According to PET-MAD-S 1.6 (machine-learned potential), RbWAs2F [P4/mmm] has a formation energy of -0.59 eV/atom. According to PBEsol, Y₂Ti₂O₅S₂ [I4/mmm] (at 4 GPa) (remark: without LO-TO splitting) has a highest zone-center phonon of 901 cm-1.